Au (space group Fm-3m), Cl on Au's site by PBEsol + defect scattering theory → residual resistivity in the dilute limit 8.27 μΩ cm per at.%
elementary step SiH4* → SiH3* + H* on Si-covered Rh(111) with 9.9 preadsorbed Si atoms per nm², supercell area of 1.01 nm² by harmonic transition-state theory on RPBE//rev-vdW-DF2 → log10 of the backward rate constant in s⁻¹ (300 °C, per site at unit coverages) 2.2, log10 of the reaction probability per collision from the gas (300 °C) -6.1